| Formula | Space group | System | Method | Result | measured |
|---|---|---|---|---|---|
| Ti-Nb-Mo compound TiNb₂Mo₃ | No. 35 | - | PET-MAD-S 1.6 (machine-learned potential) | G_VRH 50.34 GPa; aggregate Young's modulus Y (VRH) 135.7 GPa; Poisson's ratio (Voigt–Reuss–Hill average) 0.347; polycrystalline longitudinal elastic wave velocity vl 4.990 km/s; aggregate shear-wave velocity VS 2.413 km/s; θD^el 315.9 K | - |
| WMoSeTe₃ | No. 6 | - | r2SCAN+D3(BJ) | DOS near EF (about ±0.4 eV) 0.254 states/eV per atom | - |
| Nb-Ni compound NbNi₂ | No. 139 | (0 0 1) surface plane, 7.8 Å film | DFT-LDA | WF 5.33 eV | - |
| sodium chromium oxide (Na₂CrO₄) | No. 121 | - | DFT (PBEsol) | me* 3.01 m_0 | - |
| GeBiTe₃ | No. 162 | 2D sheet, 2 layers | rVV10 | CBM depth below vacuum 4.73 eV | - |
| Ti2N2S | Cmc21 | (010) surface, 8.9 Å film | hybrid DFT (HSE06) | computed minimum direct band gap 2.741 eV | - |
| Cd₄Hg₃S₅Se₂ | No. 8 | P on the S site (site 4 of 5), 1 in 15 | hybrid DFT (HSE06) | computed widest band gap in the vicinity of the Fermi level 0.777 eV; computed energy gap between occupied and unoccupied states 0.000 eV | - |
| hafnium selenide (HfSe₂) | No. 12 | - | r2SCAN+D3(BJ) | a 6.495 Å; cell parameter along the b axis 3.758 Å; lattice parameter c 12.74 Å; ρ_calc 7.292 g/cm³; average distance from each atom to its closest neighbor 2.667 Å; average distance d_avg from Se to the 3 nearest atoms 2.668 Å | HfSe2 (P-3m1): density = 7.46 g/cm³ |